Calculated properties

We ran r²SCAN on MgNb2O4 (Pnnm, no. 58) and found that its density is 5.83 g/cm³, its energy above competing phases is -10 meV/atom and its cohesive energy is 6.46 eV/atom.

We ran r2SCAN+rVV10 on K4Ba3Bi7O21 (R3) and found that its density is 7.34 g/cm³, its energy above competing phases is -6 meV/atom, its cohesive energy is 4.20 eV/atom and its states at Fermi level is 0.06 per eV per atom.

When BiGeO4 (P2/c, no. 13) is calculated with r2SCAN+rVV10, the density is 8.14 g/cm³, the energy above competing phases is 106 meV/atom, the cohesive energy is 4.41 eV/atom and the states at Fermi level is 0.22 per eV per atom.

We ran r²SCAN on RbNa2PO4 (Pmn2_1, no. 31) and found that its density is 3.15 g/cm³ and its cohesive energy is 4.56 eV/atom.

When K11In(PO4)4 (P1) is calculated with r2SCAN+rVV10, the density is 3.00 g/cm³, the energy above competing phases is 29 meV/atom and the cohesive energy is 4.63 eV/atom.

We ran r²SCAN on AgGa2Si2As5 (Cc, no. 9) and found that its density is 5.03 g/cm³, its energy above competing phases is 51 meV/atom and its cohesive energy is 3.41 eV/atom.

We ran GGA-PBEsol on LuScSe2 (P4/mmm, no. 123) and found that its density is 7.61 g/cm³, its energy above competing phases is 23 meV/atom and its states at Fermi level is 0.55 per eV per atom.

We ran r²SCAN on YZrNbB6 (P6mm) and found that its density is 6.00 g/cm³, its energy above competing phases is 15 meV/atom, its cohesive energy is 6.80 eV/atom and its states at Fermi level is 0.12 per eV per atom.

We ran r²SCAN on Rb2Si4O9 (P6_3/m, no. 176) and found that its density is 3.77 g/cm³, its energy above competing phases is 6 meV/atom and its cohesive energy is 5.90 eV/atom. Experimentally, Rb2Si4O9 (amorphous) has a density of 2.862 g/cm³.

We ran r²SCAN on Cs3GaOS2 (P2_1/c, no. 14) and found that its density is 4.11 g/cm³, its energy above competing phases is -8 meV/atom and its cohesive energy is 3.46 eV/atom.

We ran r²SCAN on Ni11GaGe4Si2O24 (P-3m1) and found that its density is 5.85 g/cm³, its energy above competing phases is 62 meV/atom, its cohesive energy is 5.14 eV/atom and its states at Fermi level is 0.21 per eV per atom.

We ran r²SCAN on NiSc5N4 (P63/mmc) and found that its density is 4.52 g/cm³, its energy above competing phases is 101 meV/atom, its cohesive energy is 6.13 eV/atom and its states at Fermi level is 0.16 per eV per atom.